crystal, symmetry, system, functional, calculated band gap [eV]
KLiMgTe2, P3m1, -, LAK, 2.55
YGa4ScN6, P3m1, on the lattice of YGa4AlN6, GW (G0W0 from PBE), 3.21